At the PBE level, Cu (copper) shows a N(E) within ~0.2 eV of E_F of 0.293 states/eV per atom and an average Fermi velocity of 11.26 10⁵ m/s.